Simulation summary

gaseous SnH3(OMe), name: trihydrido(methoxo)tin by ωB97X-D3(BJ) → θ_max(H–Sn–O) 107 deg